First-principles data

Formula	Symmetry	Functional	Remark	Result
Li-Y-Sn compound LiYSn	#62	r2SCAN	-	nearest neighbours (Li–Sn) 2.72 Å; nearest neighbours (Li–Y) 3.14 Å
Tl3Mn2VF9	P-3m1	r2SCAN+U	-	formation energy -2.6 eV per atom
La2Ag4GaAl3	P-4m2	r2SCAN	metallic, and in good metals electrons carry most of the heat	bulk over shear modulus 2.60; longitudinal sound speed 4.30 km/s; transverse sound speed 2.17 km/s; mean sound speed 2.43 km/s; Debye temperature 261 K; minimum lattice thermal conductivity 0.62 W/(m K)
La$_2$AsN	#13	r2SCAN+rVV10	-	bulk modulus 54 GPa